Calculated properties

* bare Ge(100), with buckled dimers (p(2×2)), surface Ge atom (bonded to 3 Ge, and to N of the adsorbate; 0.6 Å below the adsorbate-free surface's top heavy atom; one of 2 alike) beside intact adsorbed Ti(NMe2)4, coverage 0.78 per nm²: r²SCAN+rVV10 lower end of the Ge–Ge bond-length range 2.45 Å, d_max(Ge–Ge) 2.50 Å, germanium–nitrogen bond distance to the adsorbate 2.01 Å